Simulation summary

At the HSE06+D3(BJ) level, C14H6Br2O2 (space group P-1) (at 8 GPa) (remark: doubtful: the cell isn't fully relaxed) shows a conduction-band effective mass of 1.46 m0.
According to HSE06+D3, carbon bisulfide (space group P4_2/mnm) ((001)-plane biaxial strain: +2.25%) has a conduction-band effective mass of 1.51 m0.
According to HSE06, Tl2SeCl4Br2 (space group I4/mmm) ((001)-plane biaxial strain: +1.5%) has a conduction-band effective mass of 0.53 m0.
According to PBEsol, Cs2AuH5 (space group I4mm) ((001)-plane biaxial strain: -3%) has a conduction-band effective mass of 0.68 m0.
At the LDA level, Li2InGaSe4 (space group I-42m) shows a conduction-band effective mass of 0.10 m0.
According to r2SCAN, Al6Sn5 (space group R-3c) (remark: doubtful) has a conduction-band effective mass of 0.08 m0.
At the PBEsol level, wurtzite-derived zinc silicon nitride (shear strain of +4.5% between the [001] and [100] directions) shows a conduction-band effective mass of 0.33 m0.
At the r²SCAN+rVV10 level, C3H3BrN2S3 (space group P2_1/m) (remark: doubtful) shows a conduction-band effective mass of 3.41 m0.
At the r²SCAN+D3(BJ) level, C4H5IN2O (space group P-1) (-4.5% biaxial strain in the (010) plane, other dimensions held) (remark: doubtful) shows a conduction-band effective mass of 1.44 m0.
According to rVV10, CI3F3Si (space group C2/m) has a conduction-band effective mass of 1.03 m0.
At the mBJ level, Be8CoIrAl2 (space group P-4m2) (remark: doubtful) shows a conduction-band effective mass of 0.39 m0.
According to r2SCAN, Al4Se4TeS (space group Pmm2) (remark: doubtful) has a conduction-band effective mass of 0.50 m0.